Computed values

## ScCuSi in P-62m, neutral Cu vacancy, Cu-rich
DFT-r2SCAN results
defect formation energy: 1.77 eV

## BaZn2Sb2 (barium zinc antimonide) in Pnma, orthorhombic, neutral barium vacancy, Ba-rich
r2SCAN+rVV10 results
defect formation energy: 3.39 eV